Calculations on Zn_Pt in tetragonal PtPdAgGa (space group P4mm) (x_Zn = 25%) with HSE yield a density of states within about 0.4 eV of the Fermi level of 0.271 states/eV per atom.
With HSE, we obtain for Cl_O in hexagonal RuO₃ (ruthenium trioxide) (space group P6₃22) (1 of 18 replaced) a density of states within about 0.4 eV of the Fermi level of 0.360 states/eV per atom.
Calculations on Ti_Cr in tetragonal SrCrNiP₂ (space group I4̄m2) (1 of 5 replaced) with v2-sregTM yield a density of states within about 0.4 eV of the Fermi level of 0.411 states/eV per atom, a spin polarisation near the Fermi level of 26.83 %, a net spin moment of the cell of 7.785 μB and a largest spin moment on one atom of 2.140 μB.
Calculations on N_C in MAX-phase Ti₂GaC (1 of 8 replaced) with AM05 yield a density of states within about 0.4 eV of the Fermi level of 0.380 states/eV per atom.
With TM, we obtain for tetragonal MnFeAl₂ (space group I4̄m2) a density of states within about 0.4 eV of the Fermi level of 0.620 states/eV per atom, a spin polarisation near the Fermi level of -46.02 % and a largest spin moment on one atom of 2.806 μB.
Calculations on Al_Ga⁰ in tetragonal BaZnGa₂Al (space group I4̄m2) (simulation box of 25 atoms) with GGA-PBEsol yield a density of states within about 0.4 eV of the Fermi level of 0.340 states/eV per atom.
With r²SCAN, we obtain for a neutral Ge-on-Al antisite in Hf3PtAl3Ge2 (space group P31m) (27-atom cell) a density of states within about 0.4 eV of the Fermi level of 0.504 states/eV per atom.
With r²SCAN, we obtain for monoclinic BaAuSbSe₃ (space group P2₁/m) a density of states within about 0.4 eV of the Fermi level of 0.100 states/eV per atom.
With r2SCAN+rVV10, we obtain for Niᵢ⁰ in rhombohedral Sc₄RhNi₂ (space group R3̄m) (simulation box of 28 atoms) a density of states within about 0.4 eV of the Fermi level of 0.578 states/eV per atom.
Calculations on Li_Al in CsCl-type ruthenium aluminide (1 of 16 replaced) with WC yield a density of states within about 0.4 eV of the Fermi level of 0.830 states/eV per atom.
With HSE, we obtain for C_N in cubic La₆Sn₂NO (space group Fm3̄m) (1 of 4 replaced) a density of states within about 0.4 eV of the Fermi level of 0.554 states/eV per atom.
Calculations on Ta_Mo⁰ (8-fold site) in tetragonal Ta₃WMo₄ (space group P4/mmm) (simulation box of 32 atoms) with r2SCAN-L yield a density of states within about 0.4 eV of the Fermi level of 0.626 states/eV per atom.
Calculations on tetragonal Pt₅Cu (space group P4/mmm) with HSE yield a density of states within about 0.4 eV of the Fermi level of 0.974 states/eV per atom.
With HISS, we obtain for Ga3AlN2As2 (space group Cm) a density of states within about 0.4 eV of the Fermi level of 0.062 states/eV per atom.
Calculations on orthorhombic NbPt₇ (space group Fmmm) with r²SCAN yield a density of states within about 0.4 eV of the Fermi level of 0.851 states/eV per atom.
Calculations on Sr_Ba (5-fold site) in hexagonal Ba₅Al₅Si (space group P6̄m2) (1 of 15 replaced) with r2SCAN+SOC yield a density of states within about 0.4 eV of the Fermi level of 0.414 states/eV per atom.
With AM05, we obtain for S_O in cubic rhenium trioxide (1 of 24 replaced) a density of states within about 0.4 eV of the Fermi level of 0.264 states/eV per atom.
With DFT-LDA, we obtain for HfV3Ga2N2 (space group P3m1) a density of states within about 0.4 eV of the Fermi level of 0.675 states/eV per atom.
Calculations on Mn_Fe (next to 8 Co and 4 Ni) in tetragonal Fe₂Co₃Ni₃ (space group P4̄m2) (1 of 8 replaced) with GGA-PBEsol yield a density of states within about 0.4 eV of the Fermi level of 1.012 states/eV per atom, a spin polarisation near the Fermi level of -26.94 %, a net spin moment of the cell of 46.99 μB and a largest spin moment on one atom of 2.710 μB.
With rVV10, we obtain for V_Te⁰ (site 1 of 4) in hexagonal Ti₂WMoTe₈ (space group P6̄m2) (simulation box of 48 atoms) a density of states within about 0.4 eV of the Fermi level of 0.383 states/eV per atom.
Calculations on Sn substituting for Ga (site 2 of 3) in MgLa2Zn3Ga4 (space group C222) (1 in 12) with r²SCAN yield a density of states within about 0.4 eV of the Fermi level of 0.304 states/eV per atom.
With TASK, we obtain for Au_Pd⁰ (site 3 of 5) in tetragonal MnPd₁₄Au (space group P4/mmm) (simulation box of 32 atoms) a density of states within about 0.4 eV of the Fermi level of 1.109 states/eV per atom, a spin polarisation near the Fermi level of -24.71 %, a net spin moment of the cell of 16.64 μB and a largest spin moment on one atom of 4.362 μB.
Calculations on Se_C (site 2 of 5) in orthorhombic Zr₂Ta₂MoC₅ (space group Imm2) (1 of 15 replaced) with r²SCAN yield a density of states within about 0.4 eV of the Fermi level of 0.329 states/eV per atom.
With PBEsol+SOC, we obtain for orthorhombic CoCrAs₂ (space group Pmn2₁) a density of states within about 0.4 eV of the Fermi level of 0.714 states/eV per atom, a largest spin moment on one atom of 2.395 μB and a largest orbital moment on one atom, in size of 0.028 μB.
Calculations on Bi_Si in cubic Ta₄SiSe₈ (space group F4̄3m) (1 of 4 replaced) with r2SCAN+SOC yield a density of states within about 0.4 eV of the Fermi level of 0.450 states/eV per atom.
With GGA-PBEsol, we obtain for Cr2MnPd9 (space group P4/mmm) a density of states within about 0.4 eV of the Fermi level of 1.205 states/eV per atom, a spin polarisation near the Fermi level of 44.61 % and a largest spin moment on one atom of 3.884 μB.
With GGA-PBEsol, we obtain for Ca3EuGe2As4 (space group Cm) a density of states within about 0.4 eV of the Fermi level of 0.719 states/eV per atom, a spin polarisation near the Fermi level of 86.67 %, a largest spin moment on one atom of 6.555 μB and an energy of mixing from Ca2GeAs2 and Eu2GeAs2 in the Cmc21 structure of 4.516 meV/atom.
Calculations on Sn_Rh⁰ (site 2 of 3) in tetragonal Sr₂Rh₄Sn₃Bi (space group P4̄m2) (simulation box of 30 atoms) with optB88-vdW yield a density of states within about 0.4 eV of the Fermi level of 0.583 states/eV per atom.
Calculations on V_Zn⁰ in tetragonal LaCu₂Zn₂ (space group I4/mmm) (simulation box of 25 atoms) with r2SCAN+D3(BJ) yield a density of states within about 0.4 eV of the Fermi level of 0.572 states/eV per atom.
With TM, we obtain for V_Cu⁰ in tetragonal YCu₂Ga₂ (space group I4/mmm) (simulation box of 25 atoms) a density of states within about 0.4 eV of the Fermi level of 0.529 states/eV per atom.
Calculations on As_S in triclinic Pt₄SSe₆Te (space group P1) (1 of 4 replaced) with r2SCAN+rVV10 yield a density of states within about 0.4 eV of the Fermi level of 0.208 states/eV per atom.
With DFT-LDA, we obtain for Cu_Ni in tetragonal BaCaNi₂Si₂ (space group P4mm) (1 of 8 replaced) a density of states within about 0.4 eV of the Fermi level of 0.687 states/eV per atom.